Simulation summary

formula & symmetry & system & functional & lattice constant a [Å] & lattice constant b [Å] & lattice constant c [Å] & mean distance from the doped site to its 4 nearest neighbours [Å] & change in volume per atom [%] \\
\hline
CaGa$_4$O$_7$ & C2/c, No. 15 & substitutional rhodium impurity at the gallium site (Rh$_{\mathrm{Ga}}$) (site 2 of 2), 1 of 8 replaced & r²SCAN & 13.21 & 9.066 & 5.642 & 1.963 & 0.897 \\